First-principles data

Cr2MnGaC in P4/mmm by DFT (r2SCAN) => bulk modulus 117 GPa
NaCuNi3O8 in R-3m by r2SCAN+U => bulk modulus 66 GPa
Nb4BeSi in P4/mcc by DFT (r2SCAN) => bulk modulus 188 GPa
Sm2Cr2Co15 in R-3m by DFT (r2SCAN) => bulk modulus 145 GPa
LiCo2O4 in Fd-3m by DFT (r2SCAN) => bulk modulus 164 GPa
Ba3Sn4Ge2 in C2/m by DFT (r2SCAN) => bulk modulus 40 GPa
Na2BaSiO4 in I-42m by DFT (r2SCAN) => bulk modulus 79 GPa
BeAlBON2 in R3m by DFT (r2SCAN) => bulk modulus 281 GPa
SiTe4 in P-4 by DFT (r2SCAN) => bulk modulus 12 GPa
LuVSi in P-62m by DFT (r2SCAN) => bulk modulus 99 GPa
Fe4NiPt2Ga in I4/mmm by DFT (r2SCAN) => bulk modulus 197 GPa
Rb2PbLa6SnTe6 in Fm-3m by r2SCAN+rVV10 => bulk modulus 46 GPa